Simulation summary

According to DFT-LDA, As on the Si site in La<sub>2</sub>AlSi in Pmc2<sub>1</sub> (site fraction 1/8) has an average DOS within approximately ±0.4 eV of the Fermi level of 0.896 states/eV per atom.

At the r2SCAN+SOC level, Hf on the Ti site in TiTa<sub>5</sub>Al<sub>2</sub>C<sub>4</sub> in P3m1 (site fraction 1/4) shows an average DOS within approximately ±0.4 eV of the Fermi level of 0.274 states/eV per atom.

According to HSE12s, a (10-10) surface slab of Ta<sub>2</sub>W<sub>9</sub>Mo (film thickness ~8 Å, {211}-oriented with respect to the parent cubic axes, Co in place of the outermost W) has an average DOS within approximately ±0.2 eV of the Fermi level of 0.442 states/eV per atom, a spin polarization ratio near the Fermi energy of 4.72 % and a largest local magnetic moment (spin contribution) of 2.453 μ_B.

At the r2SCAN+rVV10 level, Ag on the Pd site in Sr<sub>6</sub>PdNi in P-31c (site fraction 1/4) shows a substitutional energy of 1.0 eV.

According to hybrid DFT (HSE06), Zr<sub>2</sub>NiPt in Pmc2<sub>1</sub> has a mean atomic volume of 18 Å³ per atom.

At the PET-OMat-S (machine-learned potential) level, CsTlTaCl<sub>6</sub> in P3m1 (remark: doubtful: the cell and its end members may not have kept one structure) shows an alloy formation enthalpy from the P-3m1 parent compounds Cs<sub>2</sub>TaCl<sub>6</sub> and Tl<sub>2</sub>TaCl<sub>6</sub> of -2.561 meV/atom.

At the DFT (r2SCAN) level, the (001) facet of Hf<sub>5</sub>Ru<sub>6</sub>Sn in Immm (13.6 Å thin film) shows a work function Φ of 4.4 eV.

At the HISS level, NaLi4NBr2 in R-3m shows a calculated largest spacing between adjacent energy levels near the Fermi level of 2.987 eV and a calculated occupied-unoccupied gap of 2.987 eV.

At the DFT (PBEsol) level, a neutral Fe vacancy (site 1 of 5) in Fe7NiB4 in Amm2 (36-atom cell) shows an average DOS within approximately ±0.4 eV of the Fermi level of 0.809 states/eV per atom, a spin polarization ratio near the Fermi energy of -9.72 %, a total magnetic moment per cell of 33.41 μ_B and a largest local magnetic moment (spin contribution) of 2.060 μ_B.

At the hybrid DFT (HSE06) level, the (100) surface of Na2InGaSe4 in I-4 (13.4 Å film) shows an average nearest-neighbor distance of 2.535 Å, a z<sub>max</sub> − z<sub>min</sub> of the slab's atomic positions of 13.18 Å and a shortest interatomic distance of 2.310 Å.

According to hybrid DFT (HSE06), a neutral vacant Ti site in 3R-LiTiS<sub>2</sub> (52-atom simulation cell) has an average DOS within approximately ±0.4 eV of the Fermi level of 0.321 states/eV per atom.

According to DFT (PBEsol), a (11-20) film of LaAgPb (about 7 Å thick, with Mg for the outermost Ag) has a work function Φ of 3.6 eV.

At the r2SCAN+SOC level, the (110) facet of Ag<sub>4</sub>TeSe<sub>5</sub> in I4/m (12.3 Å thin film) shows an average DOS within approximately ±0.2 eV of the Fermi level of 0.487 states/eV per atom.

According to DFT-LDA, the (11-20) surface of InVSe2 in P-6m2 (6.6 Å film) has a work function Φ of 4.8 eV.

At the DFT (PBEsol) level, the (001) facet of SrMoO<sub>4</sub> in P2<sub>1</sub>/c (3.5 Å thin film) shows a conduction band minimum below the vacuum level of 2.8 eV.

At the HISS level, the (010) surface of ScZr4In in Cmmm (21.2 Å film) shows a calculated band-gap energy of 0.0 eV.

According to hybrid DFT (HSE06), a (100) surface slab of CuGa<sub>2</sub>AsTe<sub>2</sub> (thickness ≈ 10 Å, indices referred to the ordered cell, Sb substituted for the outermost As) has an ionisation energy of 4.3 eV.

According to MACE-MPA-0 (machine-learned potential), PtCo2NiIrAl5 in Cm (remark: doubtful) has an alloy formation enthalpy from the R3m parent compounds PtCo<sub>2</sub>Ni<sub>2</sub>Al<sub>5</sub> and PtCo<sub>2</sub>Ir<sub>2</sub>Al<sub>5</sub> of -0.333 meV/atom.

At the sX-LDA level, the (001) facet of Li<sub>2</sub>TeS<sub>3</sub> in P2<sub>1</sub>/c (11.5 Å thin film) shows a conduction band minimum below the vacuum level of 4.6 eV.

According to hybrid DFT (HSE06), a (100) film of WRh2Co (about 8 Å thick ({0001} on the underlying hexagonal axes), with Cu for the outermost Co) (remark: doubtful: a missing or small moment may come from starting with too little spin, or none) has a work function Φ of 5.2 eV.

At the hybrid DFT (HSE06) level, Au on the Zn site in ilmenite-type ZnSiO<sub>3</sub> in R-3 (site fraction 1/8) shows a calculated largest spacing between adjacent energy levels near the Fermi level of 2.121 eV, a calculated occupied-unoccupied gap of 1.552 eV, a total magnetic moment per cell of 1 μ_B and a largest local magnetic moment (spin contribution) of 0.602 μ_B.

According to PET-OMAD-S (machine-learned potential), Y3Sc3RhPb2 in P-62m has a G<sub>Hill</sub> of 29.44 GPa, a Young's modulus (Voigt–Reuss–Hill average) of 76.55 GPa, an elastic stiffness constant C<sub>11</sub> of 100.3 GPa, an elastic stiffness constant C<sub>12</sub> of 38.39 GPa, an elastic stiffness constant C<sub>13</sub> of 54.58 GPa and an elastic stiffness constant C<sub>33</sub> of 78.89 GPa.

According to DFT (PBEsol), Cu on the Ni site (site 3 of 4) in Fe<sub>2</sub>CoPt<sub>7</sub>Ni<sub>4</sub> in P4mm (x_Cu = 25%) has an average DOS within approximately ±0.4 eV of the Fermi level of 1.168 states/eV per atom, a spin polarization ratio near the Fermi energy of -32.21 %, a total magnetic moment per cell of 11.57 μ_B and a largest local magnetic moment (spin contribution) of 2.884 μ_B.

At the DFT (PBEsol) level, the (11-20) facet of Mg<sub>2</sub>Cd<sub>3</sub>S<sub>4</sub>Se in R3m (4.1 Å thin film) shows an ionisation energy of 6.0 eV.

According to vdW-DF-cx, the (10-10) facet of YIrBi in P-62m (6.6 Å thin film) (remark: doubtful) has a work function Φ of 2.7 eV.

According to hybrid DFT (HSE06), the (010) surface of Ca3Pd in Pnma (9.6 Å film) has a work function Φ of 2.7 eV.

At the vdW-DF-cx level, the (100) surface of NiAl2 in Immm (6.2 Å film) shows an average DOS within approximately ±0.2 eV of the Fermi level of 0.396 states/eV per atom.

At the DFT (PBEsol) level, a neutral vacant Ti site (site 1 of 2) in HfZrTiN<sub>3</sub> in P2/m (relative to the pure elements, supercell of 24 atoms) shows an E<sub>f</sub> of 3.7 eV.

According to DFT (PBEsol), the (010) facet of CaSn<sub>2</sub>Se<sub>3</sub> in C2/m (6.3 Å thin film) has a surface energy of 0.6 J/m².

According to DFT (PBEsol), the (100) facet of SrAuZnSi<sub>2</sub> in I-4m2 (6.4 Å thin film) has a surface energy of 1.1 J/m².

At the DFT (PBEsol) level, a neutral Y-on-In antisite (site 2 of 3) in YIn<sub>6</sub>GaN<sub>8</sub> in P-42m (relative to the pure elements, supercell of 32 atoms) shows an E<sub>f</sub> of -2.8 eV.

At the DFT (r2SCAN) level, the (101) facet of Nb<sub>4</sub>MoGe<sub>3</sub> in I4/mcm (11.3 Å thin film) shows a surface energy of 2.0 J/m².